Formula & Symmetry & Method & Result \\
\hline
TaPd$_{12}$Au$_{3}$ & P4/mmm, tetragonal & DFT-r2SCAN & computed band gap with SOC 0.00 eV \\
CaCu$_{5}$Si$_{2}$ & Immm, orthorhombic & DFT-r2SCAN & reflectance at 450 nm 39 %; reflectance at 550 nm 61 %; reflectance at 633 nm 70 %; reflectance at 650 nm 71 % \\
Sr$_{3}$Cu$_{2}$P$_{4}$ & C2/m, monoclinic & DFT-r2SCAN & zz component of the Cu electric-field-gradient tensor in its principal axis system 7.41 ×10²¹ V/m²; copper electric field gradient (EFG) asymmetry parameter 0.80; Cu NQCC (absolute value) 39.4 MHz; highest nuclear quadrupole resonance frequency of copper 21.7 MHz \\
Y$_{2}$Au$_{4}$Zn & C2/m, monoclinic & DFT-r2SCAN & avg. Bader charge (Y) 1.79 e; avg. Bader charge (Au) -0.92 e; avg. Bader charge (Zn) 0.11 e \\
bcc lanthanum metal & - & DFT-r2SCAN & shortest La–La distance 3.68 Å \\
bismuthyl nitrate & Aem2, orthorhombic & r2SCAN+rVV10 & electron effective mass along the b axis 0.62 m_e; electron m* (∥ c) 0.93 m_e; conduction-band effective mass along a 3.3 m_e \\
Li3Bi2PuSe6 & C2/m & DFT-r2SCAN & average atomic basin volume of lithium from Bader analysis 4.2 Å^3; average atomic basin volume of bismuth from Bader analysis 23.1 Å^3; average atomic basin volume of plutonium from Bader analysis 21.6 Å^3; average atomic basin volume of selenium from Bader analysis 35.5 Å^3 \\
TiMo$_{2}$Ga & Ama2, orthorhombic & DFT-r2SCAN & G 82.1 GPa; E 216 GPa; Poisson's ratio ν 0.32; volumetric mass density 8.42 g cm⁻³; bulk modulus B 197 GPa; universal anisotropic index 0.35 \\
Sr$_{2}$CaSn$_{2}$ & P4/mbm, tetragonal & DFT-r2SCAN & computed band gap with SOC 0.00 eV \\
Sc$_{2}$CoPtGa$_{4}$ & Amm2, orthorhombic & DFT-r2SCAN & Sc 3d PDOS at E$_{F}$ (states/eV/Sc atom) 0.69; Co 3d PDOS at E$_{F}$ (states/eV/Co atom) 1.12; Pt 5d PDOS at E$_{F}$ (states/eV/Pt atom) 0.18; Ga 4s PDOS at E$_{F}$ (states/eV/Ga atom) 0.023; Ga 4p PDOS at E$_{F}$ (states/eV/Ga atom) 0.27 \\
Ba2Sr2Sb2O & I4/mmm & r2SCAN+rVV10 & bandgap pressure coefficient α$_{P}$ -50.7 meV/GPa; computed slope of E$_{g}$ versus the natural logarithm of volume 2.18 eV; computed slope of the minimum direct gap vs. ln(V/V$_{0}$) 2.18 eV; bulk modulus B 43.0 GPa \\
Sr$_{2}$NiSb$_{2}$ & C2/m, monoclinic & r2SCAN+rVV10 & density of states at the Fermi level with spin-orbit coupling 0.49 per eV per atom \\
Ba$_{3}$Ce$_{2}$ThAs$_{6}$ & C2/m, monoclinic & r2SCAN+rVV10 & number of electrons in occupied 5p states per Ba atom 6.0; centroid of the occupied Ba 5p PDOS (E$_{VBM}$ = 0) -12.71 eV; number of electrons in occupied 5d states per Ce atom 2.2; number of electrons in occupied 4f states per Ce atom 1.0; centroid of the occupied Ce 4f PDOS (E$_{VBM}$ = 0) -0.45 eV; number of electrons in occupied 6d states per Th atom 2.5 \\
ordered Rb0.5K1.5O & #115 & DFT-r2SCAN & E(VB) − E(VB−1) 0.00 eV \\
RbSmCdCl$_{6}$ & P-31c, trigonal & r2SCAN+rVV10 & enthalpy of formation -2.18 eV atom⁻¹ \\
Fr$_{3}$NaBr$_{4}$ & Cmmm, orthorhombic & r2SCAN+rVV10 & electron effective mass along the b axis 0.35 m_e; conduction-band effective mass along a 0.36 m_e; electron m* (∥ c) 0.36 m_e \\
MgZr$_{2}$As$_{2}$ & P4/mbm, tetragonal & DFT-r2SCAN & lightness (L*) 73; a* 2; colour coordinate b* -3; metric chroma C*$_{ab}$ 3 \\
LaAsSe & I4/mmm, tetragonal & r2SCAN+rVV10 & spectral position of the reflectivity minimum 510 nm; reflectance at the dip 17 % \\
TlMnCrCl$_{6}$ & P312, trigonal & r2SCAN+U+rVV10 & saturation magnetisation μ_0M_s 0.38 T \\
YWN$_{3}$ & P2$_{1}$/m, monoclinic & DFT-r2SCAN & density-of-states mass of conduction electrons 0.69 m_e; effective conduction band density of states (300 K) 1.4e+19 per cm³; energy offset of the second conduction band from the first 0.78 eV; hole effective mass 1.1 m_e; hole DOS effective mass 2.6 m_e; effective density of states at the valence band edge at room temperature 1e+20 per cm³ \\
Ba$_{5}$Ga$_{6}$F$_{2}$ & P-3c1, trigonal & DFT-r2SCAN & number of electrons in occupied 5p states per Ba atom 5.9; centroid of the occupied Ba 5p PDOS (E$_{VBM}$ = 0) -14.03 eV; number of electrons in occupied 4s states per Ga atom 1.3; centroid of the occupied Ga 4s PDOS (E$_{VBM}$ = 0) -5.29 eV; number of electrons in occupied 4p states per Ga atom 2.4; centroid of the occupied Ga 4p PDOS (E$_{VBM}$ = 0) -1.86 eV \\
Hf$_{3}$Ni$_{2}$PdAl$_{3}$ & P-62m, hexagonal & DFT-r2SCAN & number of electrons in occupied 3p states per Al atom 2.4; occupied Al 3p band centre relative to E$_{F}$ -3.15 eV \\
NaVI$_{4}$ & P-1, triclinic & r2SCAN+U+rVV10 & enthalpy of formation -0.84 eV atom⁻¹ \\
Na$_{2}$SrThF$_{8}$ & I-4m2, tetragonal & DFT-r2SCAN & minimum Th–F interatomic distance 2.33 Å; minimum Na–F interatomic distance 2.46 Å; minimum Sr–F interatomic distance 2.47 Å \\